Calculated properties

[r2SCAN+rVV10] amorphous SiO2 with 4.1 OH per nm², (cyclopentadienyl)tris(dimethylamido)hafnium adsorbed on a full inhibitor layer of HCOOH (bound by HCOOH + OH* → CHO2* + H2O; 4.1 per nm²), less one molecule per cell,, 1.45 nm² cell (remark: not checked against measurements; one patch of a glass that a learned potential made; the slab has a lower form): molecular ΔE_ads (negative for binding) = -1.06 eV
[r2SCAN+rVV10] non-crystalline Si3N4 with 4.3 surface NH2 and 4.3 surface NH per square nanometer, Mo(CO)6 adsorbed on a full inhibitor layer of trichloro(propyl)silane (bound by Si(nPr)Cl3 + H* → SiC3H7Cl2* + HCl; 2.6 per nm²), simulation cell cross-section 1.16 nm² (remark: not checked against measurements; one patch of a glass that a learned potential made; the slab has a lower form): molecular ΔE_ads (negative for binding) = -0.60 eV